## Rh-Co-Pt compound RhCo3Pt (space group R3m)
DFT (r2SCAN) results
net moment: 1.35 μB/atom

## Cu2 S3 Si1, slab model of the (010) surface, about 11 Å thick (on the ordered crystal's own axes)
DFT-PBEsol results
ionization energy: 4.68 eV